Computed values

Q: What does PBEsol on r2SCAN geometries give for the intrinsic stacking fault on (111) in a random fcc Cu0.75Zn0.25 alloy (without segregation) (remark: the same calculation in r2SCAN missed its lab check)?
A: The SFE is -9.6 mJ/m².

Task: estimate the PBEsol on r2SCAN geometries result for the (111) intrinsic stacking fault in Ge (#227) (in a short simulation cell) (remark: the same calculation in r2SCAN missed its lab check on alloys).
Answer: fault energy per unit area 70.7 mJ/m²

Q: What does LDA on r2SCAN geometries give for the I_2 stacking fault on (0001) in InN (#186) (ε_zz = +3% (z ∥ plane normal), enthalpy at the corresponding fixed σ_zz) (remark: not checked against measurements)?
A: The fault energy per unit area is 49.7 mJ/m².

Q: What does r²SCAN give for the shifted (110) APB in InP (#216) (after a lateral shift from the ideal structure) (remark: not checked against measurements)?
A: The fault energy per unit area is 585 mJ/m².

Task: estimate the LDA on r2SCAN geometries result for the antiphase boundary on (110) in CuBe (Pm-3m) (with a shift of 1/2[1-11]) (remark: the same calculation in r2SCAN missed its lab check).
Answer: fault energy per unit area 345 mJ/m²

Q: What does LDA on r2SCAN geometries give for the coherent twin boundary on (112) in Mo (Im-3m) (under 3% compressive strain along the plane's normal, counting the work against that constant stress) (remark: not checked against measurements)?
A: The fault energy per unit area is 676 mJ/m².

Task: estimate the PBEsol on r2SCAN geometries result for the I2 intrinsic stacking fault on (0001) in a random hcp Ru₀.₆₆₇Mo₀.₃₃₃ alloy (no solute enrichment or depletion) (remark: the same calculation in r2SCAN missed its lab check).
Answer: SFE 347 mJ/m²

Q: What does HSE06 on r2SCAN geometries give for the extrinsic stacking fault (ESF) on (111) in Si (#227) (remark: not checked against measurements)?
A: The fault energy per unit area is 41.5 mJ/m².

Task: estimate the r²SCAN result for the complex stacking fault on (111) in Ni3Ga (Pm-3m) (with a shift of 1/6[11-2], after sliding sideways from the ideal structure) (remark: this method missed its lab check).
Answer: fault energy per unit area 166 mJ/m²

Q: What does PBEsol on r2SCAN geometries give for the extrinsic stacking fault (ESF) on (111) in BN (#216) (remark: not checked against measurements)?
A: The fault energy per unit area is 157 mJ/m².

Q: What does LDA on r2SCAN geometries give for the superlattice extrinsic stacking fault on (111) in Al3Sc (Pm-3m) (with a shift of 1/3[-1-12] on each of two neighbouring planes) (remark: the same calculation in r2SCAN missed its lab check)?
A: The fault energy per unit area is 176 mJ/m².

Q: What does PBEsol on r2SCAN geometries give for the inclusion of four hexagonally stacked layers on (111) in GaAs (F-43m) (both faces together) (remark: not checked against measurements)?
A: The fault energy per unit area is 101 mJ/m².